Simulation summary

## (10-10)-oriented MgCuSb surface (space group P6_3mc, no. 186), 15.0 Å thick
PBEsol results
work function: 4.42 eV

## (0001)-oriented Ta2Nb5 surface (space group R-3m, no. 166), 6.6 Å thick
vdW-DF3-opt2 results
work function: 3.98 eV

## LaTiPt2Zn (space group I-4m2), (100) surface, 6.0 Å film
PBEsol results
work function: 3.69 eV

## (10-10)-oriented Sc2Rh4ZnSn surface (space group R-3m, no. 166), 3.8 Å thick
vdW-DF results
work function: 3.49 eV

## Sc3ZnN (space group R-3c), (10-10) surface, 3.5 Å film
r2SCAN results
work function: 2.93 eV

## (100)-oriented MgIrGe surface (space group P4/nmm, no. 129), 12.2 Å thick
HSE12 results
remark: doubtful: the k-mesh, or the interpolation on it, may be too coarse
work function: 4.40 eV

## (010)-oriented Zr2Pt2Ga surface (space group C2/c, no. 15), 11.2 Å thick
r2SCAN+SOC results
work function: 3.77 eV

## (11-20)-oriented BaMgPdAl surface (space group R3m, no. 160), 4.5 Å thick
HSE06 results
work function: 3.04 eV

## (010)-oriented Y2Ni2Ga surface (space group Immm, no. 71), 7.9 Å thick
HSE06 results
remark: doubtful: the k-mesh, or the interpolation on it, may be too coarse
work function: 3.46 eV

## (11-20)-oriented SrYPt2P2 surface (space group P-3m1, no. 164), 6.1 Å thick
PBEsol results
work function: 4.02 eV

## (11-20)-oriented LaAgPb surface (space group P6_3mc, no. 186), 7.3 Å thick
r2SCAN results
work function: 3.78 eV

## Ti2FeAl3 (space group P63/mmc), (10-10) surface, 13.1 Å film
PBEsol results
work function: 3.98 eV